isolated system of one neutral magnesium atom and one neutral gallium atom, lowest-energy state found, with respect to the isolated atoms; scalar-relativistic r2SCAN (remark: not checked against measurements); interatomic potential energy U(r) at r = 1.1 Å 39.28 eV; interatomic potential energy U(r) at r = 1.2 Å 26.73 eV; interatomic potential energy U(r) at r = 1.3 Å 18.68 eV; interatomic potential energy U(r) at r = 1.4 Å 13.25 eV; interatomic potential energy U(r) at r = 1.5 Å 9.454 eV; interatomic potential energy U(r) at r = 1.6 Å 6.726 eV
isolated system of one neutral boron atom and one neutral fluorine atom, lowest-energy state found, with respect to the isolated atoms; scalar-relativistic PBE0 (remark: not checked against measurements); interatomic potential energy U(r) at r = 0.25 Å 702.9 eV; interatomic potential energy U(r) at r = 0.3 Å 480.4 eV; interatomic potential energy U(r) at r = 0.35 Å 348.4 eV; interatomic potential energy U(r) at r = 0.4 Å 260.4 eV; interatomic potential energy U(r) at r = 0.45 Å 192.4 eV; interatomic potential energy U(r) at r = 0.5 Å 139.1 eV
isolated system of one neutral neon atom and one neutral gold atom, lowest-energy state found, with respect to the isolated atoms; scalar-relativistic CCSD(T) (remark: not checked against measurements); interatomic potential energy U(r) at r = 0.3 Å 4854.0 eV; interatomic potential energy U(r) at r = 0.35 Å 3258.7 eV; interatomic potential energy U(r) at r = 0.4 Å 2277.7 eV; interatomic potential energy U(r) at r = 0.45 Å 1634.2 eV; interatomic potential energy U(r) at r = 0.5 Å 1190.9 eV; interatomic potential energy U(r) at r = 0.6 Å 658.7 eV
isolated system of one neutral arsenic atom and one neutral iridium atom, lowest-energy state found, with respect to the isolated atoms; scalar-relativistic LDA (remark: not checked against measurements; lacks spin-orbit coupling, which matters here); interatomic potential energy U(r) at r = 1 Å 193.1 eV; interatomic potential energy U(r) at r = 1.1 Å 119.0 eV; interatomic potential energy U(r) at r = 1.2 Å 71.51 eV; interatomic potential energy U(r) at r = 1.3 Å 41.65 eV; interatomic potential energy U(r) at r = 1.4 Å 22.82 eV; interatomic potential energy U(r) at r = 1.5 Å 10.92 eV